Simulation summary

## ordered Hf0.375Zr0.625N (space group R-3m), Cl at the N position (next to 3 Hf and 3 Zr), 1 in 16
r²SCAN results
remark: doubtful
substitution energy: 4.38 eV